Si3H8* dissociating into SiH3SiHSiH3* and H* on Ru/Si-terminated RuSi (CsCl type) (110) precovered with 2.1 trimethylenemethane per square nanometre, 0.97 nm² cell, tmm: trimethylenemethane by optB88-vdW//rev-vdW-DF2 (remark: not checked against measurements; an adsorbate has partly split; it may split as it lands; the surface itself rearranges; a bond is so stretched that an adsorbate may be little more than its pieces; the layer rearranges into a higher form than its reference, and a lower one may exist) => energy change of the surface reaction, each species adsorbed on its own 0.48 eV
ordered Hf0.5Zr0.5O2 (Pc, monoclinic), strontium-lanthanum pair (Sr_{Hf}–La_{Zr}), polar orthorhombic phase, Hf and Zr in alternate (001) planes, charge 0, spin 1/2, about C1 symmetry, nucleus: Zr with 8 O at 2.03 to 2.59 Å, 2.2 Å from the atom with the most spin by PBEsol on HSE06 geometries (remark: the defect's images may have set the spin's place) => CQ(⁹¹Zr) 40.9 MHz, site spin magnetisation (Voronoi-cell integration) -0.012 electrons